We ran PBEsol on HSE06 geometries on a Ni interstitial in baddeleyite-type hafnium dioxide (charge +1, spin 1/2, about Ci symmetry, nucleus: Hf with 7 O at 2.04 to 2.25 Å, 3.78 Å from the atom with the most spin, mean of 2 alike) (remark: hardly checked against measurements for such a metal; the isotropic part lacks core polarization) and found that its isotropic hyperfine coupling constant of ¹⁷⁷Hf is 1.28 MHz and its ¹⁷⁷Hf dipolar HFC A_dip (A∥ = A_iso + 2A_dip) is 0.50 MHz.